DFT results

compound; case; functional; remark; result
monoclinic zirconium oxide; N_O–Y_Zr complex, charge +1, at a 3-fold site of O, C1 symmetry, local vibrational mode: the only one, mainly a stretch of O-N; RPBE at r2SCAN's lattice; its lab check passed, but had no case like this; harmonic wavenumber 970 cm-1
the reaction HCOOH* → CHOH* + O* on Ru(0001) precovered with 1.3 dmpd per nm²; 1.59 nm² cell, dmpd: 2,4-dimethylpentadienyl; harmonic transition-state theory on r2SCAN+rVV10//rev-vdW-DF2; "the same calculation in rev-vdW-DF2 missed its lab check on clean surfaces' barriers; any barrier to entering the layer is left out"; log10 of the reaction probability per collision from the gas (300 °C, if the layer doesn't block it) -2.0
(101)-oriented alpha-cristobalite SiO2 with a silanol number of 4.9 OH/nm2 (all single silanols); reaction O-H* + Pd(acac)2 → O-Pd(acac)* + Hacac (first ligand exchange), 1.63 nm² cell; HSE06-D3(BJ)//r2SCAN+rVV10; -; lowest unoccupied level of the slab (after the step, with any gaseous product gone, relative to vacuum) -3.53 eV
SiHCl3* → SiHCl2* + Cl* on Si-terminated PtSi(011) (b < a < c) with 5.1 F nm⁻² preadsorbed; 1.58 nm² cell; r2SCAN+rVV10//rev-vdW-DF2; "the same calculation in rev-vdW-DF2 missed its lab check on clean surfaces' barriers; the surface itself rearranges; the layer rearranges into a higher form than its reference, and a lower one may exist"; reverse activation barrier from the separately adsorbed products 1.72 eV
H/Si(110) (H-capped everywhere but the reacting site); band of the bend of SiH bonded to three Si (4 modes per cell) beside the reacting site before the step Ge2H6(g) → GeH3* + GeH3* (at two bonded surface atoms (bare Ge and bare Ge)), 1.3 nm² cell; PBEsol; -; harmonic wavenumber (intensity-weighted mean) 590 cm-1
amorphous InGaZnO4; "Zn atom (with a share of the trapped electrons; neighbours O at 1.94, 1.99 and 1.99 Å; nearest metal In at 2.58 Å; 2.2 Å from the defect) at an O vacancy with one H 2.7 Å away (charge -1; as H on metal; the missing O was bonded to 1 In and 3 Zn; the metals nearest to the vacant site are In at 1.4 Å, Zn at 2.2 Å, Zn at 2.4 Å, Zn at 3.0 Å and In at 3.2 Å)"; LAK on r2SCAN geometries; "such values missed their lab check; a learned potential made the glass; metals trap two of the electrons, and in HSE06 such forms are almost never as stable as charge +1; includes a lasting rearrangement of the glass"; "quadrupole coupling C_Q of ⁶⁷Zn 11.5 MHz; field-gradient asymmetry η 0.32"
hydrogen in-diffusion at the stepped Rh(211) surface; 1.4 H atoms/nm², from its most stable site on the surface to that up to 2.15 Å deep; RPBE on rescaled rev-vdW-DF2 geometries; the same calculation in rev-vdW-DF2 missed its lab check; overall barrier (without zero-point energy) 0.81 eV
bare wurtzite ZnO(10-10); reaction SiH2Cl2 → SiH2Cl* + Cl* (dissociative adsorption), 1.34 nm² cell; r2SCAN+rVV10; -; "highest occupied level of the slab (before the step, relative to vacuum) -5.91 eV; lowest unoccupied level of the slab (before the step, relative to vacuum) -4.68 eV"